Calculated properties

1. the gas-phase insertion InF3 + SiF2 → In(SiF3)F2: collision theory for hard spheres 5 Å across (remark: not checked against measurements; no saddle was found, and the real rate may be far lower; may be far slower at low pressure) log10 of an upper bound on the rate constant in cm³ molecule⁻¹ s⁻¹ (100 °C, high-pressure limit) -9.5, log10 of an upper bound on the rate constant in cm³ molecule⁻¹ s⁻¹ (200 °C, high-pressure limit) -9.4, log10 of an upper bound on the rate constant in cm³ molecule⁻¹ s⁻¹ (300 °C, high-pressure limit) -9.4, log10 of an upper bound on the rate constant in cm³ molecule⁻¹ s⁻¹ (400 °C, high-pressure limit) -9.4
2. vapor-phase ligand metathesis of HfH₂Cl₂ with BH₃ giving HfH₃Cl and BH₂Cl: collision-limit rate theory on r²SCAN-D4//ωB97X-D3(BJ) (remark: not checked against measurements; no saddle was found, and the real rate may be far lower; the pair may be trapped as a complex) log10 of an upper bound on the rate constant in cm³ molecule⁻¹ s⁻¹ (100 °C, high-pressure limit) -26.0, log10 of an upper bound on the rate constant in cm³ molecule⁻¹ s⁻¹ (200 °C, high-pressure limit) -22.3, log10 of an upper bound on the rate constant in cm³ molecule⁻¹ s⁻¹ (300 °C, high-pressure limit) -19.9, log10 of an upper bound on the rate constant in cm³ molecule⁻¹ s⁻¹ (400 °C, high-pressure limit) -18.2
3. vapor-phase ligand metathesis of TiH₂Cl₂ with SiH₄ giving TiH₃Cl and SiH₃Cl: collision-limit rate theory on CCSD(T)//ωB97X-D3(BJ) (remark: not checked against measurements; no saddle was found, and the real rate may be far lower; the pair may lose H2 instead; one step's saddle wasn't found in DFT) log10 of an upper bound on the rate constant in cm³ molecule⁻¹ s⁻¹ (100 °C, high-pressure limit) -27.2, log10 of an upper bound on the rate constant in cm³ molecule⁻¹ s⁻¹ (200 °C, high-pressure limit) -23.3, log10 of an upper bound on the rate constant in cm³ molecule⁻¹ s⁻¹ (300 °C, high-pressure limit) -20.7, log10 of an upper bound on the rate constant in cm³ molecule⁻¹ s⁻¹ (400 °C, high-pressure limit) -18.9
4. gas-phase oxidative addition Rh(C2H4)Cp + H2S → RhH(C2H4)Cp(SH): collision theory for hard spheres 5 Å across (remark: not checked against measurements; no saddle was found, and the real rate may be far lower; may be far slower at low pressure) log10 of an upper bound on the rate constant in cm³ molecule⁻¹ s⁻¹ (100 °C, high-pressure limit) -9.4, log10 of an upper bound on the rate constant in cm³ molecule⁻¹ s⁻¹ (200 °C, high-pressure limit) -9.3, log10 of an upper bound on the rate constant in cm³ molecule⁻¹ s⁻¹ (300 °C, high-pressure limit) -9.3, log10 of an upper bound on the rate constant in cm³ molecule⁻¹ s⁻¹ (400 °C, high-pressure limit) -9.3
5. gas-phase abstraction TaH3Cp2 + Cl → TaH2Cp2 + HCl: collision theory for hard spheres 5 Å across (remark: not checked against measurements; no saddle was found, and the real rate may be far lower) log10 of an upper bound on the rate constant in cm³ molecule⁻¹ s⁻¹ (100 °C, high-pressure limit) -9.4, log10 of an upper bound on the rate constant in cm³ molecule⁻¹ s⁻¹ (200 °C, high-pressure limit) -9.4, log10 of an upper bound on the rate constant in cm³ molecule⁻¹ s⁻¹ (300 °C, high-pressure limit) -9.3, log10 of an upper bound on the rate constant in cm³ molecule⁻¹ s⁻¹ (400 °C, high-pressure limit) -9.3
6. insertion reaction TiBr₄ + SiHCl → Ti(SiHBrCl)Br₃ in the gas phase: collision theory for hard spheres 5 Å across (remark: not checked against measurements; no saddle was found, and the real rate may be far lower; may be far slower at low pressure) log10 of an upper bound on the rate constant in cm³ molecule⁻¹ s⁻¹ (100 °C, high-pressure limit) -9.5, log10 of an upper bound on the rate constant in cm³ molecule⁻¹ s⁻¹ (200 °C, high-pressure limit) -9.5, log10 of an upper bound on the rate constant in cm³ molecule⁻¹ s⁻¹ (300 °C, high-pressure limit) -9.4, log10 of an upper bound on the rate constant in cm³ molecule⁻¹ s⁻¹ (400 °C, high-pressure limit) -9.4
7. vapor-phase ligand metathesis of TaH(CH₃)₃Cl with BH₃ giving TaH₂(CH₃)₃ and BH₂Cl: collision-limit rate theory on PBE0-D3(BJ)//ωB97X-D3(BJ) (remark: not checked against measurements; no saddle was found, and the real rate may be far lower; the pair may be trapped as a complex) log10 of an upper bound on the rate constant in cm³ molecule⁻¹ s⁻¹ (100 °C, high-pressure limit) -18.5, log10 of an upper bound on the rate constant in cm³ molecule⁻¹ s⁻¹ (200 °C, high-pressure limit) -16.2, log10 of an upper bound on the rate constant in cm³ molecule⁻¹ s⁻¹ (300 °C, high-pressure limit) -14.8, log10 of an upper bound on the rate constant in cm³ molecule⁻¹ s⁻¹ (400 °C, high-pressure limit) -13.7
8. protonolysis reaction Al(CH₃)₂Cl + (CH₃)₃CNH₂ → Al((CH₃)₃CNH)(CH₃)₂ + HCl in the gas phase: collision-limit rate theory on r²SCAN-D4//ωB97X-D3(BJ) (remark: the same calculation in ωB97M-V missed its lab check on rates; no saddle was found, and the real rate may be far lower) log10 of an upper bound on the rate constant in cm³ molecule⁻¹ s⁻¹ (100 °C, high-pressure limit) -22.2, log10 of an upper bound on the rate constant in cm³ molecule⁻¹ s⁻¹ (200 °C, high-pressure limit) -19.8, log10 of an upper bound on the rate constant in cm³ molecule⁻¹ s⁻¹ (300 °C, high-pressure limit) -18.3, log10 of an upper bound on the rate constant in cm³ molecule⁻¹ s⁻¹ (400 °C, high-pressure limit) -17.2
9. gas-phase oxidative addition Rh(EtCp)(CO) + GeH4 → RhH(EtCp)(GeH3)(CO): collision theory for hard spheres 5 Å across (remark: not checked against measurements; no saddle was found, and the real rate may be far lower; may be far slower at low pressure) log10 of an upper bound on the rate constant in cm³ molecule⁻¹ s⁻¹ (100 °C, high-pressure limit) -9.5, log10 of an upper bound on the rate constant in cm³ molecule⁻¹ s⁻¹ (200 °C, high-pressure limit) -9.5, log10 of an upper bound on the rate constant in cm³ molecule⁻¹ s⁻¹ (300 °C, high-pressure limit) -9.4, log10 of an upper bound on the rate constant in cm³ molecule⁻¹ s⁻¹ (400 °C, high-pressure limit) -9.4
10. gas-phase abstraction Ru(C2H5)Cp(CO)2 + Br → Ru(CH3CH)Cp(CO)2 + HBr: collision-limit rate theory on PBE0-D3(BJ)//ωB97X-D3(BJ) (remark: not checked against measurements; no saddle was found, and the real rate may be far lower) log10 of an upper bound on the rate constant in cm³ molecule⁻¹ s⁻¹ (100 °C, high-pressure limit) -11.9, log10 of an upper bound on the rate constant in cm³ molecule⁻¹ s⁻¹ (200 °C, high-pressure limit) -11.0, log10 of an upper bound on the rate constant in cm³ molecule⁻¹ s⁻¹ (300 °C, high-pressure limit) -10.4, log10 of an upper bound on the rate constant in cm³ molecule⁻¹ s⁻¹ (400 °C, high-pressure limit) -10.0
11. vapor-phase ligand metathesis of NbF₅ with Ga(CH₃)₃ giving Nb(CH₃)F₄ and Ga(CH₃)₂F: collision-limit rate theory on CCSD(T)//ωB97X-D3(BJ) (remark: not checked against measurements; no saddle was found, and the real rate may be far lower) log10 of an upper bound on the rate constant in cm³ molecule⁻¹ s⁻¹ (100 °C, high-pressure limit) -12.6, log10 of an upper bound on the rate constant in cm³ molecule⁻¹ s⁻¹ (200 °C, high-pressure limit) -11.7, log10 of an upper bound on the rate constant in cm³ molecule⁻¹ s⁻¹ (300 °C, high-pressure limit) -11.1, log10 of an upper bound on the rate constant in cm³ molecule⁻¹ s⁻¹ (400 °C, high-pressure limit) -10.7
12. insertion reaction ScBr₃ + SiF₂ → Sc(SiBrF₂)Br₂ in the gas phase: collision-limit rate theory on r²SCAN-D4//ωB97X-D3(BJ) (remark: the same calculation in ωB97M-V missed its lab check on rates; no saddle was found, and the real rate may be far lower; a species has a lower isomer; one step's saddle wasn't found in DFT; may be far slower at low pressure; the bond is only partly broken in the product) log10 of an upper bound on the rate constant in cm³ molecule⁻¹ s⁻¹ (100 °C, high-pressure limit) -9.5, log10 of an upper bound on the rate constant in cm³ molecule⁻¹ s⁻¹ (200 °C, high-pressure limit) -9.5, log10 of an upper bound on the rate constant in cm³ molecule⁻¹ s⁻¹ (300 °C, high-pressure limit) -9.4, log10 of an upper bound on the rate constant in cm³ molecule⁻¹ s⁻¹ (400 °C, high-pressure limit) -9.4
13. gas-phase protolysis Cu(iPr-amd) + H2O2 → Cu(OOH) + HiPr-amd, HiPr-amd: N,N'-diisopropylacetamidine, iPr-amd: N,N'-diisopropylacetamidinate: collision-limit rate theory on r²SCAN-D4//ωB97X-D3(BJ) (remark: the same calculation in ωB97M-V missed its lab check on rates; no saddle was found, and the real rate may be far lower; the pair may be trapped as a complex) log10 of an upper bound on the rate constant in cm³ molecule⁻¹ s⁻¹ (100 °C, high-pressure limit) -13.2, log10 of an upper bound on the rate constant in cm³ molecule⁻¹ s⁻¹ (200 °C, high-pressure limit) -12.0, log10 of an upper bound on the rate constant in cm³ molecule⁻¹ s⁻¹ (300 °C, high-pressure limit) -11.2, log10 of an upper bound on the rate constant in cm³ molecule⁻¹ s⁻¹ (400 °C, high-pressure limit) -10.7
14. vapor-phase ligand metathesis of CoCl₂ with AlH(CH₃)₂ giving CoHCl and Al(CH₃)₂Cl: collision-limit rate theory on r²SCAN-D4//ωB97X-D3(BJ) (remark: not checked against measurements; no saddle was found, and the real rate may be far lower; one step's saddle wasn't found in DFT; the pair may be trapped as a complex) log10 of an upper bound on the rate constant in cm³ molecule⁻¹ s⁻¹ (100 °C, high-pressure limit) -9.5, log10 of an upper bound on the rate constant in cm³ molecule⁻¹ s⁻¹ (200 °C, high-pressure limit) -9.4, log10 of an upper bound on the rate constant in cm³ molecule⁻¹ s⁻¹ (300 °C, high-pressure limit) -9.4, log10 of an upper bound on the rate constant in cm³ molecule⁻¹ s⁻¹ (400 °C, high-pressure limit) -9.4
15. vapor-phase ligand metathesis of TiH₂I₂ with AlH₃ giving TiH₃I and AlH₂I: collision-limit rate theory on PW6B95-D3(BJ)//ωB97X-D3(BJ) (remark: not checked against measurements; no saddle was found, and the real rate may be far lower; the pair may be trapped as a complex) log10 of an upper bound on the rate constant in cm³ molecule⁻¹ s⁻¹ (100 °C, high-pressure limit) -15.7, log10 of an upper bound on the rate constant in cm³ molecule⁻¹ s⁻¹ (200 °C, high-pressure limit) -14.2, log10 of an upper bound on the rate constant in cm³ molecule⁻¹ s⁻¹ (300 °C, high-pressure limit) -13.2, log10 of an upper bound on the rate constant in cm³ molecule⁻¹ s⁻¹ (400 °C, high-pressure limit) -12.4
16. the gas-phase silylation YCl3 + SiH2Cl2 → Y(SiHCl2)Cl2 + HCl: collision-limit rate theory on ωB97M-V//ωB97X-D3(BJ) (remark: not checked against measurements; no saddle was found, and the real rate may be far lower; a species has a lower isomer; an atom bridges the metal and another atom in the product) log10 of an upper bound on the rate constant in cm³ molecule⁻¹ s⁻¹ (100 °C, high-pressure limit) -31.4, log10 of an upper bound on the rate constant in cm³ molecule⁻¹ s⁻¹ (200 °C, high-pressure limit) -26.8, log10 of an upper bound on the rate constant in cm³ molecule⁻¹ s⁻¹ (300 °C, high-pressure limit) -23.8, log10 of an upper bound on the rate constant in cm³ molecule⁻¹ s⁻¹ (400 °C, high-pressure limit) -21.7
17. vapor-phase ligand metathesis of TaH(CH₃O)₄ with BH₃ giving TaH₂(CH₃O)₃ and BH₂OCH₃: collision theory for hard spheres 5 Å across (remark: not checked against measurements; no saddle was found, and the real rate may be far lower; the pair may be trapped as a complex) log10 of an upper bound on the rate constant in cm³ molecule⁻¹ s⁻¹ (100 °C, high-pressure limit) -9.2, log10 of an upper bound on the rate constant in cm³ molecule⁻¹ s⁻¹ (200 °C, high-pressure limit) -9.2, log10 of an upper bound on the rate constant in cm³ molecule⁻¹ s⁻¹ (300 °C, high-pressure limit) -9.1, log10 of an upper bound on the rate constant in cm³ molecule⁻¹ s⁻¹ (400 °C, high-pressure limit) -9.1
18. vapor-phase ligand metathesis of ScHCl₂ with SiH₄ giving ScH₂Cl and SiH₃Cl: collision-limit rate theory on r²SCAN-D4//ωB97X-D3(BJ) (remark: not checked against measurements; no saddle was found, and the real rate may be far lower) log10 of an upper bound on the rate constant in cm³ molecule⁻¹ s⁻¹ (100 °C, high-pressure limit) -29.5, log10 of an upper bound on the rate constant in cm³ molecule⁻¹ s⁻¹ (200 °C, high-pressure limit) -25.1, log10 of an upper bound on the rate constant in cm³ molecule⁻¹ s⁻¹ (300 °C, high-pressure limit) -22.1, log10 of an upper bound on the rate constant in cm³ molecule⁻¹ s⁻¹ (400 °C, high-pressure limit) -20.1
19. gas-phase reaction between Ga(C₂H₅)₃ and atomic Cl yielding Ga(C₂H₄)(C₂H₅)₂ and HCl by abstraction: collision theory for hard spheres 5 Å across (remark: not checked against measurements; no saddle was found, and the real rate may be far lower; the pair may be trapped as a complex) log10 of an upper bound on the rate constant in cm³ molecule⁻¹ s⁻¹ (100 °C, high-pressure limit) -9.4, log10 of an upper bound on the rate constant in cm³ molecule⁻¹ s⁻¹ (200 °C, high-pressure limit) -9.3, log10 of an upper bound on the rate constant in cm³ molecule⁻¹ s⁻¹ (300 °C, high-pressure limit) -9.3, log10 of an upper bound on the rate constant in cm³ molecule⁻¹ s⁻¹ (400 °C, high-pressure limit) -9.3
20. vapor-phase ligand metathesis of Ga(C₂H₅)F₂ with Zn(C₂H₅)₂ giving Ga(C₂H₅)₂F and Zn(C₂H₅)F: collision-limit rate theory on PBE0-D3(BJ)//ωB97X-D3(BJ) (remark: not checked against measurements; no saddle was found, and the real rate may be far lower; the pair may be trapped as a complex) log10 of an upper bound on the rate constant in cm³ molecule⁻¹ s⁻¹ (100 °C, high-pressure limit) -9.6, log10 of an upper bound on the rate constant in cm³ molecule⁻¹ s⁻¹ (200 °C, high-pressure limit) -9.6, log10 of an upper bound on the rate constant in cm³ molecule⁻¹ s⁻¹ (300 °C, high-pressure limit) -9.6, log10 of an upper bound on the rate constant in cm³ molecule⁻¹ s⁻¹ (400 °C, high-pressure limit) -9.6
21. reaction of GaF₃ with CH₃CH₂OH to form Ga(CH₃CH₂O)F₂ and HF in the gas phase: collision-limit rate theory on PBE0-D3(BJ)//ωB97X-D3(BJ) (remark: the same calculation in ωB97M-V missed its lab check on rates; no saddle was found, and the real rate may be far lower; the pair may be trapped as a complex) log10 of an upper bound on the rate constant in cm³ molecule⁻¹ s⁻¹ (100 °C, high-pressure limit) -11.8, log10 of an upper bound on the rate constant in cm³ molecule⁻¹ s⁻¹ (200 °C, high-pressure limit) -11.4, log10 of an upper bound on the rate constant in cm³ molecule⁻¹ s⁻¹ (300 °C, high-pressure limit) -11.2, log10 of an upper bound on the rate constant in cm³ molecule⁻¹ s⁻¹ (400 °C, high-pressure limit) -11.0
22. gas-phase ligand exchange NiH(tmeda)Cl + AlH3 → NiH2(tmeda) + AlH2Cl, tmeda: tetramethylethylenediamine: collision-limit rate theory on PW6B95-D3(BJ)//ωB97X-D3(BJ) (remark: not checked against measurements; no saddle was found, and the real rate may be far lower; a ground state's spin is unsure; needs a change of spin, so may be far slower; the pair may be trapped as a complex) log10 of an upper bound on the rate constant in cm³ molecule⁻¹ s⁻¹ (100 °C, triplet path, high-pressure limit) -9.4, log10 of an upper bound on the rate constant in cm³ molecule⁻¹ s⁻¹ (200 °C, triplet path, high-pressure limit) -9.3, log10 of an upper bound on the rate constant in cm³ molecule⁻¹ s⁻¹ (300 °C, triplet path, high-pressure limit) -9.3, log10 of an upper bound on the rate constant in cm³ molecule⁻¹ s⁻¹ (400 °C, triplet path, high-pressure limit) -9.3
23. gas-phase ligand exchange TiH2CpCl + SiH4 → TiH3Cp + SiH3Cl: collision-limit rate theory on PBE0-D3(BJ)//ωB97X-D3(BJ) (remark: not checked against measurements; no saddle was found, and the real rate may be far lower; one step's saddle wasn't found in DFT) log10 of an upper bound on the rate constant in cm³ molecule⁻¹ s⁻¹ (100 °C, high-pressure limit) -26.8, log10 of an upper bound on the rate constant in cm³ molecule⁻¹ s⁻¹ (200 °C, high-pressure limit) -22.8, log10 of an upper bound on the rate constant in cm³ molecule⁻¹ s⁻¹ (300 °C, high-pressure limit) -20.2, log10 of an upper bound on the rate constant in cm³ molecule⁻¹ s⁻¹ (400 °C, high-pressure limit) -18.3
24. vapor-phase ligand metathesis of RuHCl₃ with BH₃ giving RuH₂Cl₂ and BH₂Cl: collision theory for hard spheres 5 Å across (remark: not checked against measurements; no saddle was found, and the real rate may be far lower; one step's saddle wasn't found in DFT; needs a change of spin, so may be far slower) log10 of an upper bound on the rate constant in cm³ molecule⁻¹ s⁻¹ (100 °C, singlet path, high-pressure limit) -9.2, log10 of an upper bound on the rate constant in cm³ molecule⁻¹ s⁻¹ (200 °C, singlet path, high-pressure limit) -9.2, log10 of an upper bound on the rate constant in cm³ molecule⁻¹ s⁻¹ (300 °C, singlet path, high-pressure limit) -9.1, log10 of an upper bound on the rate constant in cm³ molecule⁻¹ s⁻¹ (400 °C, singlet path, high-pressure limit) -9.1